Simulation summary

Na3Nb3O6(BO3)2 in P31m
functional: r²SCAN
magnetic moment: 0.00 μB per atom

WBe<sub>2</sub>C<sub>2</sub> in P6<sub>3</sub>/mmc
functional: r²SCAN
magnetic moment: 0.00 μB per atom